Simulation summary

Formula  System  Method  Remark  Result
β-trisilicon tetranitride  Si-site As (As_Si), total magnetic moment 0 μB for q = +1 and 1 μB for q = 0  DD-r²SCAN  one charge is never the lowest (negative U); such barriers missed their lab check, and real ones can be far lower  Marcus barrier for conduction-band electron capture by the +1 charge state 0.18 eV; E_b,p (classical, CC diagram, q = 0 before capture) 1.38 eV; Marcus barrier for valence-band hole capture by the 0 charge state 1.03 eV
gaseous Mo(NH2)⁻  quintet, anion of: amidomolybdenum  ωB97X-D3(BJ)  -  net atomic charge of molybdenum in the Hirshfeld scheme -0.62 e; stockholder (Hirshfeld) charge on the amido ligand -0.38 e; net Hirshfeld spin population at the Mo site 3.89; Hirshfeld spin on NH2 0.11
pristine W(110)  reaction HfCp(NMe2)3 → Hf(C5H5)(NMe2)2* + NMe2* (HfCp(NMe2)3 = (cyclopentadienyl)tris(dimethylamido)hafnium) at a full inhibitor layer of isopropanol (bound by iPrOH → C3H7O* + ½ H2; 4.0 per nm²), less one molecule per cell,, lateral cell area 1.48 nm², under 10 Pa of gas  transition-state theory on optB88-vdW//r²SCAN+rVV10  not checked against measurements; an unconfirmed saddle; the inhibitors move aside, over an unknown barrier; with estimated vibrations  log10(k/s⁻¹) from the adsorbed state at 250 °C -16.6
Cu(110) with one Cu atom 1.2 Å below the surface replaced by Ni  -  RPBE on rescaled rev-vdW-DF2 geometries  the same calculation in rev-vdW-DF2 missed its lab check on pure metals  substitution energy E_sub (Ni from FM bulk Ni, Cu to bulk Cu) 0.05 eV; segregation energy relative to the equivalent site 3.7 Å below the surface (negative if this site is favored) 0.08 eV